According to HSE06, LiGaSiO4 (R3) has an electronic contribution to the dielectric constant of 2.60, a refractive index of 1.61, an optical anisotropy Δn of 0.020, a reflectance R (hν < Eg) of 0.055 and an electronic part of the polarisability (αel) of 6.76 Å³ per formula unit. According to r²SCAN with spin–orbit coupling, La3Ta2N5Se2 (I4/mmm) (remark: The undoped crystal's own electrons and holes change the coefficient by 10 μV/K or more up to 10¹⁹ per cm³ at 600 K and up to 10²⁰ at 900 K, and the second set's often at heavier doping and lower temperature too. Those values, of which some even have their sign reversed, hang on the gap, and on giving electrons and holes the same relaxation time. r2SCAN usually makes a gap too narrow. HSE06 gives these bands a gap of 0.72 eV) has a Seebeck coefficient S (undoped, DOS scattering, 300 K) of -262 μV/K, a Seebeck coefficient S (undoped, DOS scattering, 600 K) of -254 μV/K and a Seebeck coefficient S (undoped, DOS scattering, 900 K) of -198 μV/K. According to r²SCAN, YSn2 (Cmcm) has an αV/3 at 300 K of 14.4 ×10⁻⁶ K⁻¹, a mean coefficient of linear thermal expansion from 300 to 1000 K of 14.8 ×10⁻⁶ K⁻¹, a direction-averaged linear thermal expansivity at 300 K from a full quasi-harmonic calculation of 15.6 ×10⁻⁶ K⁻¹, an electronic contribution to the thermal expansion coefficient of 0.1 ×10⁻⁶ K⁻¹, a thermodynamic Gruneisen parameter (300 K) of 1.67 and a (∂P/∂T)_V at 300 K of 2.6 MPa/K. According to r²SCAN, Eu(SeO3)Cl (Pnma) has a phonon cutoff frequency of 869 cm⁻¹, a highest LO phonon frequency at Γ of 869 cm⁻¹, an average phonon wavenumber of 287 cm⁻¹, a Debye temperature from the mean phonon frequency of 551 K, a largest gap in the phonon spectrum of 130 cm⁻¹ and a ZPE of 53.5 meV atom⁻¹. According to r²SCAN, lanthanum hafnium oxide (La2Hf2O7) (Cmc21) has a pressure derivative of the highest mode frequency of 3.9 cm-1/GPa, a mode Grüneisen parameter γ of the highest optical phonon of 0.53 and a bulk modulus of elasticity of 106 GPa. According to r²SCAN, pre-perovskite PbTiO3 (I4/m) has an average second-order on-site IFC of Pb atoms of 116 N/m, an average second-order on-site IFC of Ti atoms of 396 N/m and an average second-order on-site IFC of O atoms of 183 N/m. According to HSE06 with spin–orbit coupling, free holes in barium trisulfide (BaS3) (P21212) has a Seebeck coefficient S at T = 300 K and doping concentration 1e+18 cm⁻³ of 659 μV/K, a Seebeck coefficient S at T = 300 K and doping concentration 1e+19 cm⁻³ of 461 μV/K, a Seebeck coefficient S at T = 300 K and doping concentration 1e+20 cm⁻³ of 265 μV/K and a Seebeck coefficient S at T = 300 K and doping concentration 1e+21 cm⁻³ of 93 μV/K. At the HSE06 with spin–orbit coupling level, Ba2GeTe2S2 (P21/m) shows a ratio of electrical conductivity to relaxation time along the highest-conductivity axis at 900 K without doping of 0.00080 ×10¹⁸ per Ω m s, an undoped σ/τ along the second-best conducting axis at 900 K of 0.00047 ×10¹⁸ per Ω m s and a smallest eigenvalue of the σ/τ tensor at zero doping and 900 K of 0.00018 ×10¹⁸ per Ω m s.